DFT results

[PBEsol] TiGe₃S₄Se₄, freestanding sheet: average nearest-neighbor distance = 2.432 angstrom, distance between the outermost atomic planes = 2.955 angstrom, lattice parameter along the a axis = 6.964 angstrom, average distance between Ti and its 6 nearest neighbours = 2.488 angstrom, average distance between Ge and its 6 nearest neighbours = 2.490 angstrom
[PBE] PdK₂As₂ in Cmcm, orthorhombic, (100) facet, thickness t = 13.2 Å: average nearest-neighbor distance = 2.802 angstrom, slab thickness between the outermost nuclei = 11.79 angstrom, minimum interatomic distance = 2.455 angstrom
[PBEsol] NiPtSi₂ in Pmc2₁, orthorhombic, (010) facet, thickness t = 11.6 Å: average nearest-neighbor distance = 2.312 angstrom, slab thickness between the outermost nuclei = 10.25 angstrom, minimum interatomic distance = 2.262 angstrom
[PBE+D3(BJ)] SnSTe in P3m1, sheet, 4 layers: average nearest-neighbor distance = 2.737 angstrom, distance between the outermost atomic planes = 21.76 angstrom, average layer-to-layer distance = 6.198 angstrom
[PBE] TaYO₄ in P2₁/c, monoclinic, (001) facet, thickness t = 7.5 Å: average nearest-neighbor distance = 1.964 angstrom, slab thickness between the outermost nuclei = 6.763 angstrom, minimum interatomic distance = 1.849 angstrom
[PBE] NiPSe₃, freestanding sheet (remark: not the ground state): average nearest-neighbor distance = 2.296 angstrom, distance between the outermost atomic planes = 3.149 angstrom, lattice parameter along the a axis = 6.179 angstrom, mean Se NN distance = 2.243 angstrom
[r2SCAN] CdSb in Pbca, orthorhombic, (010) facet, thickness t = 12.4 Å: average nearest-neighbor distance = 2.807 angstrom, slab thickness between the outermost nuclei = 10.26 angstrom, minimum interatomic distance = 2.775 angstrom
[PBEsol] chalcopyrite MgSiAs₂, (110) facet, thickness t = 8.4 Å: average nearest-neighbor distance = 2.387 angstrom, slab thickness between the outermost nuclei = 7.179 angstrom, minimum interatomic distance = 2.243 angstrom
[r2SCAN] B4 MgS, (101̄0) facet, thickness t = 3.5 Å: average nearest-neighbor distance = 2.351 angstrom, slab thickness between the outermost nuclei = 1.544 angstrom, minimum interatomic distance = 2.351 angstrom
[PBEsol] ZnTe, (101̄0) slab, ~7 Å thick, outermost Te replaced by S: average nearest-neighbor distance = 2.361 angstrom, distance between the outermost atomic planes = 4.190 angstrom, distance from a substituted site to the nearest host atom in the film = 2.223 angstrom
[rev-vdW-DF2] MoSeTe in P3m1, trigonal, freestanding sheet, 1 monolayer: average nearest-neighbor distance = 2.608 angstrom, distance between the outermost atomic planes = 3.493 angstrom, lattice parameter along the a axis = 3.415 angstrom
[LDA] Sn₂AgAu in P3̄m1, trigonal, (101̄0) facet, thickness t = 7.4 Å: average nearest-neighbor distance = 2.733 angstrom, slab thickness between the outermost nuclei = 5.695 angstrom, minimum interatomic distance = 2.726 angstrom
[PBE] MgHg2S2Se in P3m1, (11-20) surface, 6.4 Å film: average nearest-neighbor distance = 2.494 angstrom, slab thickness between the outermost nuclei = 4.535 angstrom, minimum interatomic distance = 2.397 angstrom
[r²SCAN+D3(BJ)] CdI2-type MgI₂ in P3̄m1, trigonal, freestanding sheet, 2-layer: average nearest-neighbor distance = 2.919 angstrom, distance between the outermost atomic planes = 10.25 angstrom, average layer-to-layer distance = 6.916 angstrom
[PBE] ordered Hf₀.₅Ti₀.₅Si₀.₅Ge₀.₅Te₄, freestanding sheet: average nearest-neighbor distance = 2.715 angstrom, distance between the outermost atomic planes = 7.267 angstrom, lattice parameter along the a axis = 3.955 angstrom, unit-cell parameter b = 10.91 angstrom, average distance between Ge and its 4 nearest neighbours = 2.735 angstrom, average distance between Si and its 4 nearest neighbours = 2.659 angstrom
[PBE] L10 FeNi in P4/mmm, tetragonal, (110) facet, thickness t = 3.6 Å: average nearest-neighbor distance = 2.432 angstrom, slab thickness between the outermost nuclei = 1.721 angstrom, minimum interatomic distance = 2.410 angstrom